Computed values

crystal; functional; remark; valence offset (film less substrate) [eV]; conduction offset (film less substrate) [eV]
F-43m GaSb(110) on R-3m KLaTe2(10-11); r²SCAN+rVV10 with HSE06 band edges; -; 1.05; -0.297
orthorhombic RuSb2 (010) grown on cubic BaO (100); r²SCAN+rVV10 with HSE06 band edges; -; 0.198; -2.51
P-1 HfZrO4(101) [baddeleyite (-101)] on P63/mmc BN(0001); r²SCAN+rVV10 with HSE06 band edges; -; -1.16; -1.31
tetragonal BaTe3 (101) grown on tetragonal LaCuOS (101); r²SCAN+rVV10 with HSE06 band edges; -; -0.414; -1.89
P21/m HfS3(001) on Cmc21 Al4CO4(110); r²SCAN+rVV10 with HSE06 band edges; -; -0.0243; -3.30
R-3c RhF3(01-12) on I4122 CdAs2(100), fit 2; r²SCAN+rVV10 with HSE06 band edges; -; -1.39; 0.907
B1 LiF (100) grown on orthorhombic FeP2 (101); r²SCAN+rVV10 with HSE06 band edges; -; -4.30; 5.94
P-4m2 Si3Ge(210) [diamond structure (310)] on Pnma LaInO3(100); r²SCAN+rVV10 with HSE06 band edges; -; 2.64; -0.888
trigonal SrZn2P2 (0001) grown on hexagonal CdS (10-10); r²SCAN+rVV10 with HSE06 band edges; -; 0.990; 0.244
Pnma LaYO3(100) on F-43m TiPtGe(110); r²SCAN+rVV10 with HSE06 band edges; -; -3.17; 1.68
rhombohedral TlBiS2 (10-14) grown on half-Heusler YNiSb (110); r²SCAN+rVV10 with HSE06 band edges; -; -0.751; -0.755
cubic SrN2O6 (111) grown on wurtzite-derived Zn2PN3 (100); r²SCAN+rVV10 with HSE06 band edges; -; -4.09; -2.52
P-3m1 Mg3Sb2(10-11) on Fm-3m KCl(100); r²SCAN+rVV10 with HSE06 band edges; -; 4.49; -1.59
R3m InSe(0001) on F-43m BeS(110), fit 2; r²SCAN+rVV10 with HSE06 band edges; -; 1.48; -1.47
R-3m Sb2Te3(0001) on R-3m B(10-11); r²SCAN+rVV10 with HSE06 band edges; -; -0.221; -2.06
cubic PbF2 (111) grown on cubic BeS (111)B, lattice match 2; r²SCAN+rVV10 with HSE06 band edges; -; -2.29; -0.944
cubic NaBr (100) grown on tetragonal InGaP2 (100) [zincblende (110)]; r²SCAN+rVV10 with HSE06 band edges; -; -2.00; 1.56
cubic BaO (100) grown on tetragonal PrSF (001); r²SCAN+rVV10 with HSE06 band edges; 4f levels left out; 1.45; 2.60
cubic CsCl (110) grown on tetragonal BaS3 (100), lattice match 2; r²SCAN+rVV10 with HSE06 band edges; -; -2.15; 1.98
Fddd RuAl2(111) on P63/mmc MoSe2(0001); r²SCAN+rVV10 with HSE06 band edges; -; 1.26; 0.457
tetragonal KInTe2 (110) grown on rhombohedral Tl2O (0001); r²SCAN+rVV10 with HSE06 band edges; -; 0.807; 1.45
rhombohedral RbTbSe2 (0001) grown on hexagonal WSe2 (0001); r²SCAN+rVV10 with HSE06 band edges; 4f levels left out; 1.09; 2.21
zircon GdVO4 (110) grown on tetragonal Ba2HfS4 (001); r²SCAN+rVV10 with HSE06 band edges; 4f levels left out; -2.37; 0.462
cubic Cu3TaSe4 (110) grown on tetragonal CuGaSe2 (110); r²SCAN+rVV10 with HSE06 band edges; -; 0.0830; 1.11
tetragonal Zn3P2 (001) grown on cubic BaSnO3 (100); r²SCAN+rVV10 with HSE06 band edges; -; 2.71; 1.30
orthorhombic BiInO3 (100) grown on tetragonal SnO2 (100); r²SCAN+rVV10 with HSE06 band edges; -; 1.34; 2.33
tetragonal PrOCl (001) grown on cubic SrTiO3 (100); r²SCAN+rVV10 with HSE06 band edges; 4f levels left out; -1.70; 0.859
P-3m1 La2O3(01-11) on I41/amd YPO4(100); r²SCAN+rVV10 with HSE06 band edges; -; 1.59; -1.01
hexagonal MoS2 (0001) grown on trigonal MgO2H2 (0001); r²SCAN+rVV10 with HSE06 band edges; -; 0.281; -4.82
cubic PbTiO3 (100) grown on tetragonal HgCdTe2 (001) [zincblende (100)]; r²SCAN+rVV10 with HSE06 band edges; -; -1.25; 1.03
orthorhombic RbO (011) grown on tetragonal CuGaS2 (110); r²SCAN+rVV10 with HSE06 band edges; -; 1.22; 2.54
rhombohedral RbTbSe2 (0001) grown on trigonal CaZn2As2 (0001); r²SCAN+rVV10 with HSE06 band edges; 4f levels left out; 0.970; 2.30